At the r²SCAN level, TiSnS4 (P2221) (2 + 2 superlattice) shows a formation energy of -0.84 eV per atom.